Simulation summary

Compound & Case & Functional & Remark & log₁₀ of uptake rate on TiN(100) over Si3N4 (lower limit, 150 °C) & log₁₀ of uptake rate on TiN(100) over Si3N4 (lower limit, 250 °C) & log₁₀ of uptake rate on TiN(100) over Si3N4 (lower limit, 350 °C) & Upper limit of the base-10 logarithm of the uptake rate on TiN(100) relative to Si3N4 at 150 °C & Upper limit of the base-10 logarithm of the uptake rate on TiN(100) relative to Si3N4 at 250 °C & Upper limit of the base-10 logarithm of the uptake rate on TiN(100) relative to Si3N4 at 350 °C \\
\hline
bare TiN(100) compared with a-Si3N4 terminated by 4.3 NH2 and 4.3 NH groups per nm² & initial uptake of bis(cyclopentadienyl)ruthenium after the inhibitor butanal (100 Pa; a layer with a one-molecule gap in each cell wherever it stays), precursor pressure of 10 Pa & transition-state theory on rev-vdW-DF2//r2SCAN+rVV10 (no better than guessing on published processes) & this method missed its lab check on sticking probabilities; first steps on ideal surfaces, not a film's selectivity; one patch of a glass that a learned potential made; the limits are for a further step that takes 1 s or no time; the slab has a lower form; this approach missed its lab check on selectivity; uptake on TiN(100) is rough & -16.6 & -13.3 & -12.3 & -12.9 & -10.1 & -8.3 \\